Crystal & Symmetry & Case & Theory & WF [eV] \\
\hline
Pd$_4$Sc$_5$Zn & P4/mmm & (101) face, 9.6 Å thick & r²SCAN+rVV10 & 3.80 \\
NbTa$_5$W$_6$ & Immm & (001) face, 20.4 Å thick & PBEsol & 4.83 \\